First-principles data

Ta₃MoC₄ in I4/mmm, tetragonal by DFT-PBEsol => cell volume per atom 10.8 A^3/atom
CsK₂Au₃Sb₂ in R3̄m, rhombohedral by PBEsol+D3 => cell volume per atom 28.9 A^3/atom
Hf₂PdNi₃Al₂ in P3m1, trigonal, -1.5% uniaxial strain along [11-20] by DFT-r2SCAN => cell volume per atom 14.7 A^3/atom
Al₆NP₄As in P3m1, trigonal, at 6 GPa by DFT-PBEsol => cell volume per atom 18.0 A^3/atom